First-principles data

* reaction in which aqueous H2O2 retains its O–O bond while splitting the Nb–N bond of a NbO(OH)2-NHNbO(OH)2 cluster mimicking an oxidized niobium nitride surface, 3 further explicit waters, etchant at 1 mol/L, a path on which the metal first binds the new group: ωB97M-V/C-PCM//B3LYP-D4 (remark: this method missed its lab check; the change with temperature is unreliable; the metal has fewer neighbors than in many solids, so may react far more easily than its film; the metal may hold too few waters; ωB97M-V's barriers on metals are below measured ones; forms with a further bridge, which can be much lower, were left out) log10 of the pseudo-first-order Eyring rate constant per bond in s⁻¹ at 80 °C and 1 mol/L etchant 12.1
* scission by HF(aq) with H3PO4(aq) of the Si–N bond in the Si(OH)F2-NHSiH3 cluster model of SiN_x, 3 further explicit waters, etchant at 1 mol/L, its parts already together, associative path: PBE0-D3(BJ)/SMD//B3LYP-D4 (remark: this method missed its lab check; the change with temperature is unreliable; ωB97M-V's Si-N barriers are far below those from measured etch rates) log10(k_Eyring/s⁻¹) per bond at 80 °C with 1 mol/L pre-associated etchant 5.7, log10(k_Eyring/s⁻¹) per bond at 160 °C with 1 mol/L pre-associated etchant 5.2
* Si–C bond scission in Si(OH)F2–CH3 (low-k SiCOH cluster model) by HF together with H3O⁺ in water, 3 further explicit waters, etchant at 1 mol/L, its parts already together, associative path: LC-ωPBE-D3(BJ)/SMD//B3LYP-D4 (remark: this method missed its lab check; the change with temperature is unreliable) log10(k_Eyring/s⁻¹) per bond at 80 °C with 1 mol/L pre-associated etchant -11.4
* wet-etch step in which HCl in water breaks the Mo-O bond of the MoO3 cluster model MoO2(OH)-OMoO2OH, 3 further explicit waters, etchant at 1 mol/L, its parts already together, a path on which the metal first binds the new group: PBE0-D3(BJ)/SMD//B3LYP-D4 (remark: this method missed its lab check; the change with temperature is unreliable; the metal has fewer neighbors than in many solids, so may react far more easily than its film; the metal may hold too few waters; ωB97M-V's barriers on metals are below measured ones; forms with a further bridge, which can be much lower, were left out) log10(k_Eyring/s⁻¹) per bond at 80 °C with 1 mol/L pre-associated etchant 6.2
* aqueous Sc-N scission with the HF/H3O⁺ pair as the etchant (ScCl2(H2O)-NHSc(OH)2(H2O) cluster for ScN), 3 further explicit waters, etchant at 1 mol/L, its parts already together, a path on which the metal first binds the new group: ωB97M-V/C-PCM//B3LYP-D4 (remark: this method missed its lab check; the change with temperature is unreliable; a structure keeps a stray imaginary mode; rough, as its top isn't a saddle; the metal has fewer neighbors than in many solids, so may react far more easily than its film; the metal may hold too few waters; ωB97M-V's barriers on metals are below measured ones; forms with a further bridge, which can be much lower, were left out) log10(k_Eyring/s⁻¹) per bond at 80 °C with 1 mol/L pre-associated etchant 1.4
* the aqueous oxidation of the Si-Si bond of SiF3-SiH(SiH3)2 (a cluster model of silicon) by H2O2, 3 further explicit waters, etchant at 1 mol/L, multistep oxidation: PBE0-D3(BJ)/SMD//B3LYP-D4 (remark: this method missed its lab check; the change with temperature is unreliable) log10 of the pseudo-first-order Eyring rate constant per bond in s⁻¹ at 80 °C and 1 mol/L etchant 4.5
* aqueous cleavage of the Ge-H bond of GeH2(GeH3)-H (a cluster model of germanium) by F⁻ with NH4⁺, 3 further explicit waters, etchant at 1 mol/L, its parts already together, direct path with no adduct: LC-ωPBE-D3(BJ)/SMD//B3LYP-D4 (remark: this method missed its lab check; the change with temperature is unreliable; ωB97M-V's barriers for Ge and SiGe are far above those from measured etch rates) log10(k_Eyring/s⁻¹) per bond at 80 °C with 1 mol/L pre-associated etchant -11.0
* wet-etch step in which H3PO4 in water breaks the Al-N bond of the AlN cluster model AlCl2(H2O)-NHAl(OH)2(H2O), 3 further explicit waters, etchant at 1 mol/L, a path on which the metal first binds the new group: PBE0-D3(BJ)/SMD//B3LYP-D4 (remark: this method missed its lab check; the change with temperature is unreliable; the metal has fewer neighbors than in many solids, so may react far more easily than its film; the metal may hold too few waters; ωB97M-V's barriers on metals are below measured ones; forms with a further bridge, which can be much lower, were left out) log10 of the pseudo-first-order Eyring rate constant per bond in s⁻¹ at 80 °C and 1 mol/L etchant 4.6, log10 of the pseudo-first-order Eyring rate constant per bond in s⁻¹ at 160 °C and 1 mol/L etchant 6.3
* aqueous cleavage of the In-O bond of In(OH)2(H2O)-OZn(OH)(H2O)2 (a cluster model of an oxide of In, Ga, Zn or Sn, such as IGZO or ITO) by oxalic acid, 3 further explicit waters, etchant at 1 mol/L, a path on which the metal first binds the new group: LC-ωPBE-D3(BJ)/SMD//B3LYP-D4 (remark: this method missed its lab check; the change with temperature is unreliable; the metal has fewer neighbors than in many solids, so may react far more easily than its film; the metal may hold too few waters; ωB97M-V's barriers on metals are below measured ones; forms with a further bridge, which can be much lower, were left out) log10 of the pseudo-first-order Eyring rate constant per bond in s⁻¹ at 80 °C and 1 mol/L etchant 5.9
* oxidation of the Si-Si bond in the silicon cluster model SiHF2-SiH3 by aqueous H2O2/HF, 3 further explicit waters, etchant at 1 mol/L, its parts already together, multistep oxidation: PBE0-D3(BJ)/SMD//B3LYP-D4 (remark: this method missed its lab check; the change with temperature is unreliable) log10(k_Eyring/s⁻¹) per bond at 80 °C with 1 mol/L pre-associated etchant 4.3
* wet-chemical oxidation of the Si-H bond in a Si(SiH3)3-H cluster representing silicon by aqueous HO2⁻, 2 further explicit waters, etchant at 1 mol/L, multistep oxidation: PBE0-D3(BJ)/SMD//B3LYP-D4 (remark: this method missed its lab check; the change with temperature is unreliable) log10 of the pseudo-first-order Eyring rate constant per bond in s⁻¹ at 80 °C and 1 mol/L etchant -0.6
* aqueous GeH2(SiH3)-SiH3 + OH⁻ reaction (Ge–Si cleavage, SiGe cluster model), no further explicit waters, etchant at 1 mol/L, direct path with no adduct: PBE0-D3(BJ)/SMD//B3LYP-D4 (remark: this method missed its lab check; the change with temperature is unreliable; with so few waters the barrier may be far off; ωB97M-V's barriers for Ge and SiGe are far above those from measured etch rates) log10 of the pseudo-first-order Eyring rate constant per bond in s⁻¹ at 80 °C and 1 mol/L etchant 1.5
* hydrolysis of the Si–Br bond in Si(SiH3)3–Br (a cluster model of halogen-etched silicon) in aqueous solution, 4 further explicit waters, in pure water, associative path: r2SCAN-D4/SMD//B3LYP-D4 (remark: this method missed its lab check; the change with temperature is unreliable; rough, as its top isn't a saddle) log10 of the Eyring rate constant per bond (s⁻¹) in pure water at 80 °C 6.0, log10 of the Eyring rate constant per bond (s⁻¹) in pure water at 160 °C 5.8
* aqueous Si(OH)3-OSi(OH)2F + OH⁻ reaction (Si–O cleavage, SiO2 cluster model), 3 further explicit waters, etchant at 1 mol/L, associative path: PBE0-D3(BJ)/SMD//B3LYP-D4 (remark: this method missed its lab check; the change with temperature is unreliable) log10 of the pseudo-first-order Eyring rate constant per bond in s⁻¹ at 80 °C and 1 mol/L etchant 2.4
* aqueous cleavage of the Si-O bond of Si(NH2)3-OSiH3 (a cluster model of silicon oxynitride) by HO2⁻ (keeping its O-O bond), 3 further explicit waters, etchant at 1 mol/L, associative path: r2SCAN-D4/SMD//B3LYP-D4 (remark: this method missed its lab check; the change with temperature is unreliable; probably overstates the barrier, as another protonated group would leave first) log10 of the pseudo-first-order Eyring rate constant per bond in s⁻¹ at 80 °C and 1 mol/L etchant 2.7
* NH3-facilitated splitting of the Si–N linkage of Si(NHSiH3)F2-NHSiH3 (a molecular model of silicon nitride) by water in aqueous media, 3 further explicit waters, etchant at 1 mol/L, associative path: LC-ωPBE-D3(BJ)/SMD//B3LYP-D4 (remark: this method missed its lab check; the change with temperature is unreliable; ωB97M-V's Si-N barriers are far below those from measured etch rates) log10 of the pseudo-first-order Eyring rate constant per bond in s⁻¹ at 80 °C and 1 mol/L etchant 5.1
* hydrolytic Si-O bond cleavage in SiH(SiH3)2-OH, representing silicon, by water in water, 3 further explicit waters, in pure water, associative path: PBE0-D3(BJ)/SMD//B3LYP-D4 (remark: this method missed its lab check; the change with temperature is unreliable) log10 of the Eyring rate constant per bond (s⁻¹) in pure water at 80 °C -1.8, log10 of the Eyring rate constant per bond (s⁻¹) in pure water at 160 °C -0.8
* Si–N scission reaction between F⁻ and a water-solvated silicon nitride cluster (Si(NH2)2(OH)-NHSiH3), no further explicit waters, etchant at 1 mol/L, associative path: r2SCAN-D4/SMD//B3LYP-D4 (remark: this method missed its lab check; the change with temperature is unreliable; with so few waters the barrier may be far off; ωB97M-V's Si-N barriers are far below those from measured etch rates) log10 of the pseudo-first-order Eyring rate constant per bond in s⁻¹ at 80 °C and 1 mol/L etchant 3.1
* aqueous oxidation of the Ge-Si bond of Ge(OH)2-Si on an edge of a ten-atom cage cut from silicon and capped with H, as on a (100) face, with Si elsewhere (a cluster model of SiGe) by peracetic acid, 3 further explicit waters, etchant at 1 mol/L, multistep oxidation: LC-ωPBE-D3(BJ)/SMD//B3LYP-D4 (remark: this method missed its lab check; the change with temperature is unreliable; ωB97M-V's barriers for Ge and SiGe are far above those from measured etch rates) log10 of the pseudo-first-order Eyring rate constant per bond in s⁻¹ at 80 °C and 1 mol/L etchant -3.7
* the aqueous cleavage of the Si-N bond of Si(OH)3-NHSi(NH2)3 (a cluster model of silicon nitride) by H3PO4, 3 further explicit waters, etchant at 1 mol/L, associative path: r2SCAN-D4/SMD//B3LYP-D4 (remark: this method missed its lab check; the change with temperature is unreliable; ωB97M-V's Si-N barriers are far below those from measured etch rates) log10 of the pseudo-first-order Eyring rate constant per bond in s⁻¹ at 80 °C and 1 mol/L etchant 4.2, log10 of the pseudo-first-order Eyring rate constant per bond in s⁻¹ at 160 °C and 1 mol/L etchant 5.9
* the aqueous cleavage of the Si-N bond of Si(NH2)F2-N(SiH3)2 (a cluster model of silicon nitride) by HF with HCl, 3 further explicit waters, etchant at 1 mol/L, its parts already together, associative path: r2SCAN-D4/SMD//B3LYP-D4 (remark: this method missed its lab check; the change with temperature is unreliable; a structure keeps a stray imaginary mode; probably overstates the barrier, as another protonated group would leave first; ωB97M-V's Si-N barriers are far below those from measured etch rates) log10(k_Eyring/s⁻¹) per bond at 80 °C with 1 mol/L pre-associated etchant 8.3
* H3O⁺-promoted hydrolysis in water of the Ga-O bond in Ga(OH)2(H2O)-OSi(OH)3, a cluster model of gallium silicate, 3 further explicit waters, etchant at 1 mol/L, hydrolysis: r2SCAN-D4/SMD//B3LYP-D4 (remark: this method missed its lab check; the change with temperature is unreliable; the metal has fewer neighbors than in many solids, so may react far more easily than its film; the metal may hold too few waters; ωB97M-V's barriers on metals are below measured ones; forms with a further bridge, which can be much lower, were left out) log10 of the pseudo-first-order Eyring rate constant per bond in s⁻¹ at 80 °C and 1 mol/L etchant 8.1
* cleavage of the Si–O bond in Si(CH3)(OH)2-OSiH3, a molecular model of low-k organosilicate glass, by aqueous H3PO4, 4 further explicit waters, etchant at 1 mol/L, associative path: PBE0-D3(BJ)/SMD//B3LYP-D4 (remark: this method missed its lab check; the change with temperature is unreliable) log10 of the pseudo-first-order Eyring rate constant per bond in s⁻¹ at 80 °C and 1 mol/L etchant 0.4, log10 of the pseudo-first-order Eyring rate constant per bond in s⁻¹ at 160 °C and 1 mol/L etchant 0.7
* the aqueous oxidation of the Ge-Ge bond of GeH2(GeH3)-GeH3 (a cluster model of germanium) by H2O2, 3 further explicit waters, etchant at 1 mol/L, one-step oxidation: LC-ωPBE-D3(BJ)/SMD//B3LYP-D4 (remark: this method missed its lab check; ωB97M-V's barriers for Ge and SiGe are far above those from measured etch rates) log10 of the pseudo-first-order Eyring rate constant per bond in s⁻¹ at 25 °C and 1 mol/L etchant -22.6
* Si-O bond rupture in the Si(CH2CH2CF3)(OH)2-OSiH3 model cluster by H3PO4-assisted water attack in aqueous solution, representing a low-k film or a silane monolayer, 3 further explicit waters, etchant at 1 mol/L, associative path: LC-ωPBE-D3(BJ)/SMD//B3LYP-D4 (remark: this method missed its lab check; the change with temperature is unreliable) log10 of the pseudo-first-order Eyring rate constant per bond in s⁻¹ at 80 °C and 1 mol/L etchant -3.2, log10 of the pseudo-first-order Eyring rate constant per bond in s⁻¹ at 160 °C and 1 mol/L etchant -2.6
* cleavage of the Ti–O bond of the titanium silicate cluster model Ti(OH)3-OSi(OH)3 by HF2⁻ in water, 3 further explicit waters, etchant at 1 mol/L, a path on which the metal first binds the new group: LC-ωPBE-D3(BJ)/SMD//B3LYP-D4 (remark: this method missed its lab check; the change with temperature is unreliable; the metal has fewer neighbors than in many solids, so may react far more easily than its film; the metal may hold too few waters; ωB97M-V's barriers on metals are below measured ones; forms with a further bridge, which can be much lower, were left out) log10 of the pseudo-first-order Eyring rate constant per bond in s⁻¹ at 80 °C and 1 mol/L etchant 8.9
* aqueous Si(OSiH3)(OH)2-OSiH3 + HF2⁻ reaction (Si–O cleavage, SiO2 cluster model), 1 further explicit water, etchant at 1 mol/L, associative path: DLPNO-CCSD(T)/CBS//B3LYP-D4 plus ωB97M-V/SMD solvation (remark: this method missed its lab check; the change with temperature is unreliable; with so few waters the barrier may be far off) log10 of the pseudo-first-order Eyring rate constant per bond in s⁻¹ at 80 °C and 1 mol/L etchant 5.2
* the aqueous cleavage of the Si-O bond of Si(OH)3-OGe(OH)3 (a cluster model of SiGe's oxide) by OH⁻ with N(CH3)4⁺, 3 further explicit waters, etchant at 1 mol/L, its parts already together, associative path: LC-ωPBE-D3(BJ)/SMD//B3LYP-D4 (remark: this method missed its lab check; the change with temperature is unreliable) log10(k_Eyring/s⁻¹) per bond at 80 °C with 1 mol/L pre-associated etchant 6.5
* the aqueous cleavage of the Si-H bond of SiH2(GeH3)-H (a cluster model of SiGe) by NH2O⁻, 3 further explicit waters, etchant at 1 mol/L, associative path: ωB97M-V/C-PCM//B3LYP-D4 (remark: this method missed its lab check; the change with temperature is unreliable) log10 of the pseudo-first-order Eyring rate constant per bond in s⁻¹ at 80 °C and 1 mol/L etchant 1.9
* the aqueous cleavage of the Sn-O bond of Sn(OH)2F-OSn(OH)3 (a cluster model of SnO2) by H2O2 (keeping its O-O bond), 3 further explicit waters, etchant at 1 mol/L, a path on which the metal first binds the new group: ωB97M-V/C-PCM//B3LYP-D4 (remark: this method missed its lab check; the change with temperature is unreliable; the metal has fewer neighbors than in many solids, so may react far more easily than its film; the metal may hold too few waters; ωB97M-V's barriers on metals are below measured ones; forms with a further bridge, which can be much lower, were left out) log10 of the pseudo-first-order Eyring rate constant per bond in s⁻¹ at 80 °C and 1 mol/L etchant 4.1
* wet-etch step in which H3PO4 in water breaks the Si-O bond of the SiO2 cluster model Si(OH)2F-OSi(OH)3, 2 further explicit waters, etchant at 1 mol/L, associative path: r2SCAN-D4/SMD//B3LYP-D4 (remark: this method missed its lab check; the change with temperature is unreliable) log10 of the pseudo-first-order Eyring rate constant per bond in s⁻¹ at 80 °C and 1 mol/L etchant 5.3, log10 of the pseudo-first-order Eyring rate constant per bond in s⁻¹ at 160 °C and 1 mol/L etchant 4.7
* aqueous Si(OH)3-N(CH3)SiH3 + F⁻ reaction (Si–N cleavage, SiCN cluster model), 3 further explicit waters, etchant at 1 mol/L, associative path: LC-ωPBE-D3(BJ)/SMD//B3LYP-D4 (remark: this method missed its lab check; the change with temperature is unreliable; ωB97M-V's Si-N barriers are far below those from measured etch rates) log10 of the pseudo-first-order Eyring rate constant per bond in s⁻¹ at 80 °C and 1 mol/L etchant 1.1